1. α-cristobalite SiO2(101) with 4.9 single Si-OH groups per nm², reaction O-H* + SiMe3(NC4H8) → O-SiMe2(NC4H8)* + CH4 (first ligand exchange), slab model with a 1.63 nm² lateral cell: HSE06-D3(BJ)//r2SCAN+rVV10 (remark: not checked against measurements) precursor-state adsorption energy before reaction (negative = bound) -1.07 eV, energy change on going from the separated reactants to the separated products -1.87 eV, reaction energy at the most stable site found, from separated reactants to separated products -2.12 eV, reaction energy from separated reactants to adsorbed products, before desorption -2.06 eV, E_des of the gaseous product 0.19 eV
2. α-phase Al2O3(0001) surface after hydroxylation, with an areal density of bridging OH of 15.3 nm⁻², reaction O-H* + Hf(OtBu)4 → O-Hf(OtBu)3* + tBuOH (first ligand exchange), slab model with a 1.37 nm² lateral cell: RPBE//r2SCAN+rVV10 (remark: not checked against measurements) precursor-state adsorption energy before reaction (negative = bound) 2.00 eV, energy change on going from the separated reactants to the separated products 0.89 eV, reaction energy at the most stable site found, from separated reactants to separated products 0.52 eV, reaction energy from separated reactants to adsorbed products, before desorption 1.97 eV, E_des of the gaseous product -1.08 eV
3. clean Si(001) 2×1, reaction SiHCl3(g) → SiCl3* + H* (dissociative adsorption) at neighbouring atoms of two dimers in one row (bare Ge and bare Ge), slab model with a 2.36 nm² lateral cell: HSE06-D3(BJ)//r2SCAN+rVV10 (remark: not checked against measurements) precursor-state adsorption energy before reaction (negative = bound) -0.65 eV
4. Si(100) 2×1 with both atoms of every dimer bearing one H, etch step Cl2(g) → Cl (on its neighbour Si) + Cl (on the site's own Si), with the surface's Si-Si (the named bond) parted (the first reaction of Cl2 near the Si-Si dimer bond of (*Si)2(*SiH)SiH), periodic surface cell, 1.18 nm² in area: HSE06-D3(BJ)//r2SCAN+rVV10 (remark: not checked against measurements) adsorption energy of the unreacted molecule (negative = exothermic) -0.23 eV, ΔE_rxn (separated reactants → product) -3.49 eV
5. β-Si3N4(10-10) (NH2: 4.5 nm⁻², NH: 4.5 nm⁻²), etch step (*N)3Si(NH2) + HF(g) → (*N)3SiF + NH3(g) (HF replacing NH2), simulation box with 1.32 nm² in-plane area: RPBE//r2SCAN+rVV10 (remark: not checked against measurements) adsorption energy of the pre-reaction complex (negative if exothermic) -0.53 eV, ΣE(isolated products) − ΣE(isolated reactants) -1.06 eV, reaction energy from separated reactants to separated products at the most favorable site found -1.19 eV, reaction energy from separated reactants to adsorbed products -1.09 eV, desorption energy of the gas-phase product 0.03 eV
6. hydroxylated (-111) surface of monoclinic HfO2, bearing 2.3 terminal and 2.3 bridging OH groups per square nanometre, reaction O-H* + Ta(NMe2)5 → O-Ta(NMe2)4* + HNMe2 (first ligand exchange), slab model with a 1.31 nm² lateral cell: ωB97M-V//r2SCAN+rVV10 (remark: not checked against measurements) precursor-state adsorption energy before reaction (negative = bound) -1.62 eV, energy change on going from the separated reactants to the separated products -1.21 eV, reaction energy at the most stable site found, from separated reactants to separated products -2.59 eV, reaction energy from separated reactants to adsorbed products, before desorption -2.12 eV, E_des of the gaseous product 0.92 eV
7. Cl-terminated Ge(111) with one Cl per top-layer Ge atom, etch step (*Ge)3GeCl + HCl(g) → (*Ge)2GeCl2 + *GeH (HCl breaking the Ge-Ge back bond), periodic surface cell, 1.25 nm² in area: ωB97M-V//r2SCAN+rVV10 (remark: not checked against measurements) adsorption energy of the unreacted molecule (negative = exothermic) -0.15 eV, ΔE_rxn (separated reactants → product) 1.09 eV
8. otherwise H-covered 4H-SiC(000-1) with bilayer steps, reaction NH3(g) → NH2* + H* (dissociative adsorption; NH2 goes to the Si atom and H to the C atom) at an atom of a step's edge and the lower terrace's nearest (bare Si and bare C), 2.62 nm² cell: rev-vdW-DF2//r2SCAN+rVV10 (remark: not checked against measurements) precursor-state adsorption energy before reaction (negative = bound) -0.20 eV, reaction energy ΔE, separated reactants → product -3.82 eV
9. clean molybdenum (110) surface, reaction SiMe3(NMe2) → SiMe3* + NMe2* (dissociative adsorption), slab model with a 1.12 nm² lateral cell: RPBE//r2SCAN+rVV10 (remark: not checked against measurements) precursor-state adsorption energy before reaction (negative = bound) 0.53 eV, reaction energy ΔE, separated reactants → product -0.32 eV
10. clean InN(0001)-2×2 with In adatoms, reaction H2(g) → H* + H* (dissociative adsorption; H goes to the In adatom and H to the In rest atom) at an adatom and the nearest rest atom (bare In and bare In), 1.30 nm² cell: HSE06-D3(BJ)//r2SCAN+rVV10 (remark: not checked against measurements) precursor-state adsorption energy before reaction (negative = bound) -0.16 eV